Simulation summary

orthorhombic AlLa3O6 (Cmc21, No. 36)
functional: derived from first-order quasi-harmonic phonons in HSE06 (with r²SCAN's k-mesh correction)
mismatch between 17 × 10⁻⁶/K and the mean linear thermal expansion at 300 K by HSE06: 7.11 10⁻⁶/K

orthorhombic NiWB2 (Pnma, No. 62)
functional: DFT (r2SCAN)
resistivity at 300 K: 25.3 μΩ cm

orthorhombic GaLiTeS (I212121, No. 24)
functional: phonons at Γ and the response to a field (r²SCAN)
static permittivity, as AMSET was given it: 8.8
polar phonon's effective energy: 38 meV

Cr3Si-type SnMo3
functional: DFT (r2SCAN)
share of the positive part of the expansion at 300 K that modes with a negative Grüneisen parameter cancel, by r2SCAN: 0.00 %
mean linear thermal expansion at 300 K in the full quasi-harmonic approximation by r2SCAN: 6.9 10⁻⁶/K
thermal pressure coefficient with every mode excited by r2SCAN: 4.72 MPa/K

spinel Ni2GeO4
functional: r²SCAN+U+rVV10
bulk modulus: 213 GPa
measured: bulk modulus 203 GPa

CuAu-ordered Ga0.5Al0.5As
functional: hybrid DFT (HSE06)
lattice thermal conductivity in its best direction at 300 K by the Boltzmann equation in HSE06: 44.95 W/(m K)

cubic Zn3Mo3N (Fd-3m, No. 227)
functional: DFT (r2SCAN)
bulk modulus: 233 GPa

tetragonal CdZr(001) surface (P4/nmm, No. 129)
functional: DFT (r2SCAN)
work function: 3.49 eV

rhombohedral AlS (R3m, No. 160), temperature: 300
functional: Boltzmann equation in the hybrid HSE06+D3
mean lattice thermal conductivity at 300 K by the Boltzmann equation in HSE06: 38.93 W/(m K)
lattice thermal conductivity in its worst direction at 300 K by the Boltzmann equation in HSE06: 4.29 W/(m K)
ratio of the best direction's lattice thermal conductivity to the worst's at 300 K by the Boltzmann equation in HSE06: 13.12
mean width of the phonons, as a share of their frequency, at 300 K by the Boltzmann equation in HSE06: 0.55 %
share of the lattice thermal conductivity that is tunnelling between modes at 300 K by the Boltzmann equation in HSE06: 0.11 %

monoclinic Hf6C5 (C2/m, No. 12)
functional: DFT (r2SCAN)
magnetic moment: 0.00 μB/atom

zinc blende BeTe
functional: r²SCAN+rVV10, at 0 K, by one route
spontaneous polarisation: 0 μC/cm²

tetragonal SnAl4Sb2Te (I-42m, No. 121)
functional: strained cells' levels (r²SCAN, without spin-orbit coupling)
holes' deformation potential: 1.5 eV